{"formula": "Si–Sn bond oxidation in SiH2(OH)-SnH3 (SiGeSn model cluster) by aqueous HO2⁻", "case": "3 extra explicit H2O, [etchant] = 1 M, multistep oxidation pathway", "xc": "ωB97M-V/C-PCM//B3LYP-D4", "remark": "this method missed its lab check", "G(adduct intermediate) − G(separated reactants) at 25 °C [kJ/mol]": -30.2, "Gibbs free energy of TS2 (Sn–O bond formation, Si–Sn and O–O bond cleavage, H transfer) relative to the separated reactants at 25 °C [kJ/mol]": -2.6}
{"formula": "NH3 attack on an Al(OH)2(H2O)-NHAl(OH)2(H2O) cluster representing AlN with Al–N bond rupture in aqueous medium", "case": "3 additional explicit H₂O, etchant at 1 mol L⁻¹, path starting with binding of the new group at the metal center", "xc": "PBE0-D3(BJ)/SMD//B3LYP-D4", "remark": "this method missed its lab check; includes the metal's uptake of water; the metal may hold too few waters; forms with a further bridge, which can be much lower, were left out", "Gibbs energy with respect to the infinitely separated reactants of the intermediate with the bond intact and a new group other than water coordinated to the metal at 25 °C [kJ/mol]": -15.5, "Gibbs energy of the Al–N cleavage transition state (TS2) at 25 °C measured from the reactants at infinite separation [kJ/mol]": 36.9, "product-complex free energy at 25 °C, referenced to the free reactants [kJ/mol]": -45.9}
{"formula": "NH3 attack on a Ga(OH)2(H2O)-NHGa(OH)2(H2O) cluster representing GaN with Ga–N bond rupture in aqueous medium", "case": "3 additional explicit H₂O, etchant at 1 mol L⁻¹, path starting with binding of the new group at the metal center", "xc": "ωB97M-V/C-PCM//B3LYP-D4", "remark": "this method missed its lab check; includes the metal's uptake of water; the metal may hold too few waters; forms with a further bridge, which can be much lower, were left out", "Gibbs energy with respect to the infinitely separated reactants of the intermediate with the bond intact and a new group other than water coordinated to the metal at 25 °C [kJ/mol]": -24.6}
{"formula": "Si–O bond cleavage by H3PO4 in the low-k organosilicate cluster model Si(OSiH3)2(CH3)-OSiH3 in aqueous solution", "case": "3 added explicit waters, c(etchant) = 1 mol/L, along the associative path", "xc": "ωB97M-V/SMD//B3LYP-D4", "remark": "this method missed its lab check", "G(adduct intermediate) − G(separated reactants) at 25 °C [kJ/mol]": 78.6}
{"formula": "oxidation of the Ge–Sn linkage in the GeSn model compound Ge(OH)3–SnH3 with AcOOH in H2O", "case": "3 extra explicit H2O, [etchant] = 1 M, multistep oxidation pathway", "xc": "PBE0-D3(BJ)/SMD//B3LYP-D4", "remark": "this method missed its lab check", "G(adduct intermediate) − G(separated reactants) at 25 °C [kJ/mol]": 39.0, "relative free energy of TS2 with respect to the isolated reactants (Sn-O formation, Ge-Sn and O-O bond cleavage, transfer of 2 H, at 25 °C) [kJ/mol]": 81.9}
{"formula": "oxidation of the Ge–Si linkage in the SiGe model compound Ge(GeH3)(SiH3)(OH)–SiH3 with AcOOH in H2O", "case": "3 extra explicit H2O, [etchant] = 1 M, multistep oxidation pathway", "xc": "ωB97M-V/C-PCM//B3LYP-D4", "remark": "this method missed its lab check", "ΔG(INT) vs. separated reactants (bond intact, 25 °C) [kJ/mol]": 59.3, "Gibbs energy of the second transition state relative to the separated reactants (Ge-O forms, Ge-Si breaks and O-O breaks, 25 °C) [kJ/mol]": 73.2}